Calculated properties

## AsH2(tBu) adsorbed on α-cristobalite SiO2(101) with 4.9 single silanols per nm², adsorbed without dissociation, 0.61/nm²
r2SCAN+rVV10 results
shortest nonbonded As···H distance between adsorbate As and surface H: 2.46 Å